{"compound": "W₂SSe₂Te", "space_group": "P3m1", "system": "neutral Se-on-W antisite defect (SeW) (next to 3 S and 3 Se), 24-atom simulation cell, with respect to the elemental phases", "method": "r2SCAN+rVV10", "remark": "doubtful: it includes the strain energy of another functional's geometry", "formation energy [eV]": 5.05}